Simulation summary

- dissociative electron capture by PtI yielding Pt⁻ + I in the gas phase: PBE0-D3(BJ)//ωB97X-D3(BJ) (remark: not checked against measurements; includes a large, rough spin-orbit shift) thermochemical threshold at 0 K 0.69 eV
- α-quartz silica, aluminum-for-silicon substitution, most stable geometry for each charge state: HSEsol (remark: not checked against measurements) trap level E<sub>t</sub> − E<sub>v</sub> (0/1-) 1.28 eV, ∂(ε(0/-1) − E<sub>VBM</sub>)/∂P 14 meV/GPa, pressure dependence of the (0/-1) level depth below E<sub>C</sub>, d(E<sub>C</sub> − E<sub>T</sub>)/dP 90 meV/GPa
- Zr in P63/mmc, Mo on Zr's site: r2SCAN (remark: not checked against measurements) Mo defect formation energy (reference: elemental bulk Mo) 1.24 eV
- polar orthorhombic (Pca21) HfO2 with Sc on 18.8% of the cation sites and compensating vacancies on 4.69% of the O sites, stress-free, one quasi-random Hf26Sc6O61 cell, uniform polarization reversal with the polar and spacer layers swapping roles: HSE06 on r2SCAN+rVV10 geometries (remark: the polar phase is strongly distorted; a more distorted form of the stress-free polar phase is lower) theoretical band gap (at the transition state) 5.5 eV